(10-10) wurtzite cadmium monosulfide surface (space group P63mc, hexagonal), film 10.9 angstroms in thickness / PBE / average nearest-neighbor distance ⟨d_NN⟩: 2.501 Å / height difference between the highest and lowest nuclei in the film: 8.878 Å / minimum interatomic distance: 2.430 Å
monoclinic ordered In0.75Ga0.25Sb (space group Cm, monoclinic) / PBE / K_0: 38 GPa